Simulation summary

At the rev-vdW-DF2//r2SCAN+rVV10 level, the reaction Hf-N-H* + SiH2Cl2 → Hf-N-SiH2Cl* + HCl (next cycle's ligand exchange; following N-H* + HfCl4 → N-HfCl3* + HCl and then N-HfCl3* + NH3 → N-HfCl2(NH2)* + HCl and then N-HfCl2(NH2)* + NH3 → N-HfCl(NH2)2* + HCl and then N-HfCl(NH2)2* + NH3 → N-Hf(NH2)3* + HCl; the grafted Hf is bonded to one N and two NH2 of the surface) on β-Si3N4(0001) substrate with reactive-site densities of 6.0 NH2/nm² and 6.0 NH/nm² (surface supercell of 1.50 nm²) (remark: not checked against measurements) shows a reactant adsorption energy (negative if bound) of -1.65 eV and a reaction energy ΔE, separated reactants → separated products, at the most favorable site found of -0.34 eV.
At the r2SCAN+rVV10 level, the etch step (*Si)2(*SiH)SiH + HCl(g) → (*Si)2SiHCl + *SiH2 (HCl breaking the Si-Si dimer bond; biaxially strained by -2%) on Si(100)-(2×1), with one H on each dimer atom (1.14 nm² cell) (remark: not checked against measurements) shows an E_ads of the reactant (negative if bound) of -0.15 eV and an E_rxn (product minus isolated reactants) of -0.89 eV.